{"compound": "triclinic Fe3O6V", "space_group": "P-1", "method": "r2SCAN+U", "density [g/cc]": 4.69}
{"compound": "tetragonal CsRbS", "space_group": "P4/nmm", "method": "r2SCAN", "volume [Å^3/atom]": 39.0}
{"compound": "tetragonal La3MnO3PTe", "space_group": "P4/nmm", "method": "HSE06", "net magnetization [μ_B/atom]": 0.00}
{"compound": "monoclinic KNa3O5W", "space_group": "C2/m", "method": "r2SCAN+rVV10", "formation energy [eV atom⁻¹]": -2.19}